Simulation summary

K6InTe4Cl [P63mc] | r2SCAN and r2SCAN+rVV10 | refractive indices for light polarised (across c) 1.977 | refractive indices for light polarised (along c) 1.999
Ga2S3 [Imm2] | r²SCAN | refractive indices for light polarised (along a) 2.350 | refractive indices for light polarised (along b) 2.361 | refractive indices for light polarised (along c) 2.306
Li3VO4·8H2O [P1] | r2SCAN and r2SCAN+rVV10 | refractive indices for light polarised (at θ = 5° from z and φ = −57° from x) 1.532 | refractive indices for light polarised (at θ = 86° from z and φ = 164° from x) 1.541 | refractive indices for light polarised (at θ = 87° from z and φ = 74° from x) 1.550
ZrTiO4 [P21212] | r²SCAN | refractive indices for light polarised (along a) 2.429 | refractive indices for light polarised (along b) 2.414 | refractive indices for light polarised (along c) 2.288; vs measured: ZrTiO4 (Pbcn): refractive index 2.2 (film, at 500 nm)